crystal	space group	experiment	theory	remark	result
Be2PbGeAs4	I-4	-	r²SCAN	-	κ_lat along the a axis at 300 K from the phonon Boltzmann equation in r2SCAN 20.68 W/mK; κ_L along b at 300 K (r2SCAN, phonon BTE) 20.68 W/mK; c-axis phonon thermal conductivity κ_ph at T = 300 K (Boltzmann transport equation, r²SCAN meta-GGA) 16.76 W/mK; cutoff MFP giving half of the total lattice thermal conductivity at 300 K by the BTE with the r2SCAN meta-GGA 291.0 nm; isotopically pure average lattice thermal conductivity at 300 K (r2SCAN, BTE) 19.77 W/mK; τ_4ph⁻¹/τ_tot⁻¹ for heat-carrying modes (r2SCAN-BTE, T = 300 K) 6.8 %
Lu3ScO6	R-3	-	r²SCAN	-	κ_lat along the a axis at 300 K from the phonon Boltzmann equation in r2SCAN 13.59 W/mK; κ_L along b at 300 K (r2SCAN, phonon BTE) 13.59 W/mK; c-axis phonon thermal conductivity κ_ph at T = 300 K (Boltzmann transport equation, r²SCAN meta-GGA) 11.92 W/mK; cutoff MFP giving half of the total lattice thermal conductivity at 300 K by the BTE with the r2SCAN meta-GGA 135.0 nm; isotopically pure average lattice thermal conductivity at 300 K (r2SCAN, BTE) 13.03 W/mK; τ_4ph⁻¹/τ_tot⁻¹ for heat-carrying modes (r2SCAN-BTE, T = 300 K) 2.7 %
wolframite InTaO4	P2/c	-	r²SCAN	-	κ_lat along the a axis at 300 K from the phonon Boltzmann equation in r2SCAN 12.72 W/mK; κ_L along b at 300 K (r2SCAN, phonon BTE) 9.54 W/mK; c-axis phonon thermal conductivity κ_ph at T = 300 K (Boltzmann transport equation, r²SCAN meta-GGA) 16.02 W/mK; cutoff MFP giving half of the total lattice thermal conductivity at 300 K by the BTE with the r2SCAN meta-GGA 48.8 nm; isotopically pure average lattice thermal conductivity at 300 K (r2SCAN, BTE) 12.77 W/mK; τ_4ph⁻¹/τ_tot⁻¹ for heat-carrying modes (r2SCAN-BTE, T = 300 K) 4.0 %
zinc-blende AlAs	-	thermal conductivity = 0.8 W/(cm K) (300 K), thermal conductivity = 0.9 W/(cm K), or 90 W/(m K) (300 K, lattice part)	r²SCAN	-	κ_lat along the a axis at 300 K from the phonon Boltzmann equation in r2SCAN 102.26 W/mK; κ_L along b at 300 K (r2SCAN, phonon BTE) 102.26 W/mK; c-axis phonon thermal conductivity κ_ph at T = 300 K (Boltzmann transport equation, r²SCAN meta-GGA) 102.26 W/mK; cutoff MFP giving half of the total lattice thermal conductivity at 300 K by the BTE with the r2SCAN meta-GGA 412.5 nm; isotopically pure average lattice thermal conductivity at 300 K (r2SCAN, BTE) 102.26 W/mK; τ_4ph⁻¹/τ_tot⁻¹ for heat-carrying modes (r2SCAN-BTE, T = 300 K) 17.6 %
stannite Cu2ZnSiTe4	-	-	r²SCAN	-	κ_lat along the a axis at 300 K from the phonon Boltzmann equation in r2SCAN 9.22 W/mK; κ_L along b at 300 K (r2SCAN, phonon BTE) 9.22 W/mK; c-axis phonon thermal conductivity κ_ph at T = 300 K (Boltzmann transport equation, r²SCAN meta-GGA) 7.31 W/mK; cutoff MFP giving half of the total lattice thermal conductivity at 300 K by the BTE with the r2SCAN meta-GGA 142.6 nm; isotopically pure average lattice thermal conductivity at 300 K (r2SCAN, BTE) 8.80 W/mK; τ_4ph⁻¹/τ_tot⁻¹ for heat-carrying modes (r2SCAN-BTE, T = 300 K) 15.6 %
InAl2P3	Cc	-	r²SCAN	-	κ_lat along the a axis at 300 K from the phonon Boltzmann equation in r2SCAN 25.40 W/mK; κ_L along b at 300 K (r2SCAN, phonon BTE) 21.69 W/mK; c-axis phonon thermal conductivity κ_ph at T = 300 K (Boltzmann transport equation, r²SCAN meta-GGA) 26.18 W/mK; cutoff MFP giving half of the total lattice thermal conductivity at 300 K by the BTE with the r2SCAN meta-GGA 541.6 nm; isotopically pure average lattice thermal conductivity at 300 K (r2SCAN, BTE) 24.44 W/mK; τ_4ph⁻¹/τ_tot⁻¹ for heat-carrying modes (r2SCAN-BTE, T = 300 K) 5.7 %
triclinic BiNbO4	-	-	r²SCAN	-	κ_lat along the a axis at 300 K from the phonon Boltzmann equation in r2SCAN 2.01 W/mK; κ_L along b at 300 K (r2SCAN, phonon BTE) 1.91 W/mK; c-axis phonon thermal conductivity κ_ph at T = 300 K (Boltzmann transport equation, r²SCAN meta-GGA) 1.72 W/mK; cutoff MFP giving half of the total lattice thermal conductivity at 300 K by the BTE with the r2SCAN meta-GGA 12.9 nm; isotopically pure average lattice thermal conductivity at 300 K (r2SCAN, BTE) 1.87 W/mK; τ_4ph⁻¹/τ_tot⁻¹ for heat-carrying modes (r2SCAN-BTE, T = 300 K) 12.5 %
Sn8Te7Se	R3m	-	r2SCAN+rVV10	without scattering by electrons	κ_lat along the a axis at 300 K from the phonon Boltzmann equation in r2SCAN 1.72 W/mK; κ_L along b at 300 K (r2SCAN, phonon BTE) 1.72 W/mK; c-axis phonon thermal conductivity κ_ph at T = 300 K (Boltzmann transport equation, r²SCAN meta-GGA) 1.64 W/mK; isotopically pure average lattice thermal conductivity at 300 K (r2SCAN, BTE) 1.71 W/mK; largest principal value of the r2SCAN BTE lattice thermal conductivity tensor at 300 K 1.72 W/mK
CaZn7O8	P3m1	-	r²SCAN	-	κ_lat along the a axis at 300 K from the phonon Boltzmann equation in r2SCAN 12.64 W/mK; κ_L along b at 300 K (r2SCAN, phonon BTE) 12.64 W/mK; c-axis phonon thermal conductivity κ_ph at T = 300 K (Boltzmann transport equation, r²SCAN meta-GGA) 13.66 W/mK; cutoff MFP giving half of the total lattice thermal conductivity at 300 K by the BTE with the r2SCAN meta-GGA 41.5 nm; isotopically pure average lattice thermal conductivity at 300 K (r2SCAN, BTE) 13.64 W/mK; τ_4ph⁻¹/τ_tot⁻¹ for heat-carrying modes (r2SCAN-BTE, T = 300 K) 8.8 %
sphalerite ZnSe	-	thermal conductivity = 0.19 W/(cm K) (298 K), thermal conductivity = 18 W/(m K) (300 K, CVD material)	r2SCAN+rVV10	-	κ_lat along the a axis at 300 K from the phonon Boltzmann equation in r2SCAN 20.77 W/mK; κ_L along b at 300 K (r2SCAN, phonon BTE) 20.77 W/mK; c-axis phonon thermal conductivity κ_ph at T = 300 K (Boltzmann transport equation, r²SCAN meta-GGA) 20.77 W/mK; cutoff MFP giving half of the total lattice thermal conductivity at 300 K by the BTE with the r2SCAN meta-GGA 156.8 nm; isotopically pure average lattice thermal conductivity at 300 K (r2SCAN, BTE) 21.99 W/mK; τ_4ph⁻¹/τ_tot⁻¹ for heat-carrying modes (r2SCAN-BTE, T = 300 K) 16.5 %
Cd2SnSiAs4	I-4	-	r²SCAN	-	κ_lat along the a axis at 300 K from the phonon Boltzmann equation in r2SCAN 6.37 W/mK; κ_L along b at 300 K (r2SCAN, phonon BTE) 6.37 W/mK; c-axis phonon thermal conductivity κ_ph at T = 300 K (Boltzmann transport equation, r²SCAN meta-GGA) 5.86 W/mK; cutoff MFP giving half of the total lattice thermal conductivity at 300 K by the BTE with the r2SCAN meta-GGA 220.3 nm; isotopically pure average lattice thermal conductivity at 300 K (r2SCAN, BTE) 6.29 W/mK; τ_4ph⁻¹/τ_tot⁻¹ for heat-carrying modes (r2SCAN-BTE, T = 300 K) 13.0 %
TlHoTe4	P4/nbm	-	r²SCAN	-	κ_lat along the a axis at 300 K from the phonon Boltzmann equation in r2SCAN 0.77 W/mK; κ_L along b at 300 K (r2SCAN, phonon BTE) 0.77 W/mK; c-axis phonon thermal conductivity κ_ph at T = 300 K (Boltzmann transport equation, r²SCAN meta-GGA) 0.26 W/mK; cutoff MFP giving half of the total lattice thermal conductivity at 300 K by the BTE with the r2SCAN meta-GGA 6.7 nm; isotopically pure average lattice thermal conductivity at 300 K (r2SCAN, BTE) 0.60 W/mK; τ_4ph⁻¹/τ_tot⁻¹ for heat-carrying modes (r2SCAN-BTE, T = 300 K) 15.6 %
CaLu2O4	Pnma	-	r²SCAN	-	κ_lat along the a axis at 300 K from the phonon Boltzmann equation in r2SCAN 2.01 W/mK; κ_L along b at 300 K (r2SCAN, phonon BTE) 5.08 W/mK; c-axis phonon thermal conductivity κ_ph at T = 300 K (Boltzmann transport equation, r²SCAN meta-GGA) 2.00 W/mK; cutoff MFP giving half of the total lattice thermal conductivity at 300 K by the BTE with the r2SCAN meta-GGA 12.9 nm; isotopically pure average lattice thermal conductivity at 300 K (r2SCAN, BTE) 3.04 W/mK; τ_4ph⁻¹/τ_tot⁻¹ for heat-carrying modes (r2SCAN-BTE, T = 300 K) 14.5 %
ScAlO3	P63cm	-	r²SCAN	-	κ_lat along the a axis at 300 K from the phonon Boltzmann equation in r2SCAN 17.23 W/mK; κ_L along b at 300 K (r2SCAN, phonon BTE) 17.23 W/mK; c-axis phonon thermal conductivity κ_ph at T = 300 K (Boltzmann transport equation, r²SCAN meta-GGA) 18.02 W/mK; cutoff MFP giving half of the total lattice thermal conductivity at 300 K by the BTE with the r2SCAN meta-GGA 65.8 nm; isotopically pure average lattice thermal conductivity at 300 K (r2SCAN, BTE) 17.74 W/mK; τ_4ph⁻¹/τ_tot⁻¹ for heat-carrying modes (r2SCAN-BTE, T = 300 K) 3.6 %
Y2SiTe	R-3m	-	r²SCAN	without scattering by electrons; metallic, and in good metals electrons carry most of the heat; the lattice part leaves out scattering by electrons, so may be too high	κ_lat along the a axis at 300 K from the phonon Boltzmann equation in r2SCAN 12.71 W/mK; κ_L along b at 300 K (r2SCAN, phonon BTE) 12.71 W/mK; c-axis phonon thermal conductivity κ_ph at T = 300 K (Boltzmann transport equation, r²SCAN meta-GGA) 13.58 W/mK; isotopically pure average lattice thermal conductivity at 300 K (r2SCAN, BTE) 13.76 W/mK; largest principal value of the r2SCAN BTE lattice thermal conductivity tensor at 300 K 13.58 W/mK
Mg6SeS5	C2/m	-	r²SCAN	-	κ_lat along the a axis at 300 K from the phonon Boltzmann equation in r2SCAN 6.44 W/mK; κ_L along b at 300 K (r2SCAN, phonon BTE) 6.07 W/mK; c-axis phonon thermal conductivity κ_ph at T = 300 K (Boltzmann transport equation, r²SCAN meta-GGA) 6.49 W/mK; cutoff MFP giving half of the total lattice thermal conductivity at 300 K by the BTE with the r2SCAN meta-GGA 41.4 nm; isotopically pure average lattice thermal conductivity at 300 K (r2SCAN, BTE) 6.39 W/mK; τ_4ph⁻¹/τ_tot⁻¹ for heat-carrying modes (r2SCAN-BTE, T = 300 K) 10.6 %
Sr2CaAs2	Ibam	-	r2SCAN+rVV10	-	κ_lat along the a axis at 300 K from the phonon Boltzmann equation in r2SCAN 1.81 W/mK; κ_L along b at 300 K (r2SCAN, phonon BTE) 1.35 W/mK; c-axis phonon thermal conductivity κ_ph at T = 300 K (Boltzmann transport equation, r²SCAN meta-GGA) 1.69 W/mK; cutoff MFP giving half of the total lattice thermal conductivity at 300 K by the BTE with the r2SCAN meta-GGA 5.7 nm; isotopically pure average lattice thermal conductivity at 300 K (r2SCAN, BTE) 1.63 W/mK; τ_4ph⁻¹/τ_tot⁻¹ for heat-carrying modes (r2SCAN-BTE, T = 300 K) 14.6 %
Zn2Si2BiAs3	C2	-	r²SCAN	-	κ_lat along the a axis at 300 K from the phonon Boltzmann equation in r2SCAN 9.66 W/mK; κ_L along b at 300 K (r2SCAN, phonon BTE) 9.44 W/mK; c-axis phonon thermal conductivity κ_ph at T = 300 K (Boltzmann transport equation, r²SCAN meta-GGA) 11.12 W/mK; cutoff MFP giving half of the total lattice thermal conductivity at 300 K by the BTE with the r2SCAN meta-GGA 211.6 nm; isotopically pure average lattice thermal conductivity at 300 K (r2SCAN, BTE) 10.35 W/mK; τ_4ph⁻¹/τ_tot⁻¹ for heat-carrying modes (r2SCAN-BTE, T = 300 K) 9.1 %
ZnAlSbTe	R3m	-	r²SCAN	-	κ_lat along the a axis at 300 K from the phonon Boltzmann equation in r2SCAN 16.11 W/mK; κ_L along b at 300 K (r2SCAN, phonon BTE) 16.11 W/mK; c-axis phonon thermal conductivity κ_ph at T = 300 K (Boltzmann transport equation, r²SCAN meta-GGA) 14.38 W/mK; cutoff MFP giving half of the total lattice thermal conductivity at 300 K by the BTE with the r2SCAN meta-GGA 90.8 nm; isotopically pure average lattice thermal conductivity at 300 K (r2SCAN, BTE) 16.15 W/mK; τ_4ph⁻¹/τ_tot⁻¹ for heat-carrying modes (r2SCAN-BTE, T = 300 K) 15.1 %
CaLa2Te4	I-42d	-	r2SCAN+rVV10	-	κ_lat along the a axis at 300 K from the phonon Boltzmann equation in r2SCAN 0.98 W/mK; κ_L along b at 300 K (r2SCAN, phonon BTE) 0.98 W/mK; c-axis phonon thermal conductivity κ_ph at T = 300 K (Boltzmann transport equation, r²SCAN meta-GGA) 1.00 W/mK; cutoff MFP giving half of the total lattice thermal conductivity at 300 K by the BTE with the r2SCAN meta-GGA 9.1 nm; isotopically pure average lattice thermal conductivity at 300 K (r2SCAN, BTE) 0.99 W/mK; τ_4ph⁻¹/τ_tot⁻¹ for heat-carrying modes (r2SCAN-BTE, T = 300 K) 12.8 %
Pb2TeO5	C2/c	-	r²SCAN	-	κ_lat along the a axis at 300 K from the phonon Boltzmann equation in r2SCAN 1.25 W/mK; κ_L along b at 300 K (r2SCAN, phonon BTE) 1.24 W/mK; c-axis phonon thermal conductivity κ_ph at T = 300 K (Boltzmann transport equation, r²SCAN meta-GGA) 1.89 W/mK; cutoff MFP giving half of the total lattice thermal conductivity at 300 K by the BTE with the r2SCAN meta-GGA 2.9 nm; isotopically pure average lattice thermal conductivity at 300 K (r2SCAN, BTE) 1.39 W/mK; τ_4ph⁻¹/τ_tot⁻¹ for heat-carrying modes (r2SCAN-BTE, T = 300 K) 17.4 %
Cu2CdSiSe2S2	C2	-	r²SCAN	-	κ_lat along the a axis at 300 K from the phonon Boltzmann equation in r2SCAN 3.03 W/mK; κ_L along b at 300 K (r2SCAN, phonon BTE) 3.41 W/mK; c-axis phonon thermal conductivity κ_ph at T = 300 K (Boltzmann transport equation, r²SCAN meta-GGA) 3.51 W/mK; cutoff MFP giving half of the total lattice thermal conductivity at 300 K by the BTE with the r2SCAN meta-GGA 125.2 nm; isotopically pure average lattice thermal conductivity at 300 K (r2SCAN, BTE) 3.31 W/mK; τ_4ph⁻¹/τ_tot⁻¹ for heat-carrying modes (r2SCAN-BTE, T = 300 K) 15.0 %
Cd3BeTe4	P-43m	-	r²SCAN	-	κ_lat along the a axis at 300 K from the phonon Boltzmann equation in r2SCAN 4.71 W/mK; κ_L along b at 300 K (r2SCAN, phonon BTE) 4.71 W/mK; c-axis phonon thermal conductivity κ_ph at T = 300 K (Boltzmann transport equation, r²SCAN meta-GGA) 4.71 W/mK; cutoff MFP giving half of the total lattice thermal conductivity at 300 K by the BTE with the r2SCAN meta-GGA 76.1 nm; isotopically pure average lattice thermal conductivity at 300 K (r2SCAN, BTE) 4.82 W/mK; τ_4ph⁻¹/τ_tot⁻¹ for heat-carrying modes (r2SCAN-BTE, T = 300 K) 20.7 %
Mg3ZnSe4	P-43m	-	r²SCAN	-	κ_lat along the a axis at 300 K from the phonon Boltzmann equation in r2SCAN 16.15 W/mK; κ_L along b at 300 K (r2SCAN, phonon BTE) 16.15 W/mK; c-axis phonon thermal conductivity κ_ph at T = 300 K (Boltzmann transport equation, r²SCAN meta-GGA) 16.15 W/mK; cutoff MFP giving half of the total lattice thermal conductivity at 300 K by the BTE with the r2SCAN meta-GGA 130.3 nm; isotopically pure average lattice thermal conductivity at 300 K (r2SCAN, BTE) 17.30 W/mK; τ_4ph⁻¹/τ_tot⁻¹ for heat-carrying modes (r2SCAN-BTE, T = 300 K) 15.2 %
monazite-type ThSiO4	-	-	r²SCAN	-	κ_lat along the a axis at 300 K from the phonon Boltzmann equation in r2SCAN 4.35 W/mK; κ_L along b at 300 K (r2SCAN, phonon BTE) 3.68 W/mK; c-axis phonon thermal conductivity κ_ph at T = 300 K (Boltzmann transport equation, r²SCAN meta-GGA) 4.05 W/mK; cutoff MFP giving half of the total lattice thermal conductivity at 300 K by the BTE with the r2SCAN meta-GGA 27.2 nm; isotopically pure average lattice thermal conductivity at 300 K (r2SCAN, BTE) 3.86 W/mK; τ_4ph⁻¹/τ_tot⁻¹ for heat-carrying modes (r2SCAN-BTE, T = 300 K) 5.4 %
La3Au3Sb4	I-43d	-	r2SCAN+rVV10	-	κ_lat along the a axis at 300 K from the phonon Boltzmann equation in r2SCAN 1.60 W/mK; κ_L along b at 300 K (r2SCAN, phonon BTE) 1.60 W/mK; c-axis phonon thermal conductivity κ_ph at T = 300 K (Boltzmann transport equation, r²SCAN meta-GGA) 1.60 W/mK; cutoff MFP giving half of the total lattice thermal conductivity at 300 K by the BTE with the r2SCAN meta-GGA 52.7 nm; isotopically pure average lattice thermal conductivity at 300 K (r2SCAN, BTE) 1.75 W/mK; τ_4ph⁻¹/τ_tot⁻¹ for heat-carrying modes (r2SCAN-BTE, T = 300 K) 4.2 %
GaAl7O12	R-3	-	r²SCAN	-	κ_lat along the a axis at 300 K from the phonon Boltzmann equation in r2SCAN 18.55 W/mK; κ_L along b at 300 K (r2SCAN, phonon BTE) 18.55 W/mK; c-axis phonon thermal conductivity κ_ph at T = 300 K (Boltzmann transport equation, r²SCAN meta-GGA) 20.52 W/mK; cutoff MFP giving half of the total lattice thermal conductivity at 300 K by the BTE with the r2SCAN meta-GGA 97.3 nm; isotopically pure average lattice thermal conductivity at 300 K (r2SCAN, BTE) 19.28 W/mK; τ_4ph⁻¹/τ_tot⁻¹ for heat-carrying modes (r2SCAN-BTE, T = 300 K) 2.2 %
chalcopyrite CuBSe2	-	-	r²SCAN	-	κ_lat along the a axis at 300 K from the phonon Boltzmann equation in r2SCAN 6.92 W/mK; κ_L along b at 300 K (r2SCAN, phonon BTE) 6.92 W/mK; c-axis phonon thermal conductivity κ_ph at T = 300 K (Boltzmann transport equation, r²SCAN meta-GGA) 7.93 W/mK; cutoff MFP giving half of the total lattice thermal conductivity at 300 K by the BTE with the r2SCAN meta-GGA 100.3 nm; isotopically pure average lattice thermal conductivity at 300 K (r2SCAN, BTE) 7.52 W/mK; τ_4ph⁻¹/τ_tot⁻¹ for heat-carrying modes (r2SCAN-BTE, T = 300 K) 7.0 %
ZnGa4As4S	R3m	-	r²SCAN	-	κ_lat along the a axis at 300 K from the phonon Boltzmann equation in r2SCAN 22.27 W/mK; κ_L along b at 300 K (r2SCAN, phonon BTE) 22.27 W/mK; c-axis phonon thermal conductivity κ_ph at T = 300 K (Boltzmann transport equation, r²SCAN meta-GGA) 17.09 W/mK; cutoff MFP giving half of the total lattice thermal conductivity at 300 K by the BTE with the r2SCAN meta-GGA 199.2 nm; isotopically pure average lattice thermal conductivity at 300 K (r2SCAN, BTE) 20.94 W/mK; τ_4ph⁻¹/τ_tot⁻¹ for heat-carrying modes (r2SCAN-BTE, T = 300 K) 9.1 %
CaAl9HfO15(BO3)	P63/m	-	r²SCAN	-	κ_lat along the a axis at 300 K from the phonon Boltzmann equation in r2SCAN 4.13 W/mK; κ_L along b at 300 K (r2SCAN, phonon BTE) 4.13 W/mK; c-axis phonon thermal conductivity κ_ph at T = 300 K (Boltzmann transport equation, r²SCAN meta-GGA) 7.89 W/mK; cutoff MFP giving half of the total lattice thermal conductivity at 300 K by the BTE with the r2SCAN meta-GGA 26.5 nm; isotopically pure average lattice thermal conductivity at 300 K (r2SCAN, BTE) 5.48 W/mK; τ_4ph⁻¹/τ_tot⁻¹ for heat-carrying modes (r2SCAN-BTE, T = 300 K) 8.2 %
Sr2BeO3	Cmce	-	r²SCAN	-	κ_lat along the a axis at 300 K from the phonon Boltzmann equation in r2SCAN 4.14 W/mK; κ_L along b at 300 K (r2SCAN, phonon BTE) 2.88 W/mK; c-axis phonon thermal conductivity κ_ph at T = 300 K (Boltzmann transport equation, r²SCAN meta-GGA) 3.50 W/mK; cutoff MFP giving half of the total lattice thermal conductivity at 300 K by the BTE with the r2SCAN meta-GGA 22.4 nm; isotopically pure average lattice thermal conductivity at 300 K (r2SCAN, BTE) 3.51 W/mK; τ_4ph⁻¹/τ_tot⁻¹ for heat-carrying modes (r2SCAN-BTE, T = 300 K) 8.0 %
GaGe2Sb	I-42d	-	r2SCAN+rVV10	without scattering by electrons	κ_lat along the a axis at 300 K from the phonon Boltzmann equation in r2SCAN 21.52 W/mK; κ_L along b at 300 K (r2SCAN, phonon BTE) 21.52 W/mK; c-axis phonon thermal conductivity κ_ph at T = 300 K (Boltzmann transport equation, r²SCAN meta-GGA) 20.43 W/mK; isotopically pure average lattice thermal conductivity at 300 K (r2SCAN, BTE) 21.97 W/mK; largest principal value of the r2SCAN BTE lattice thermal conductivity tensor at 300 K 21.52 W/mK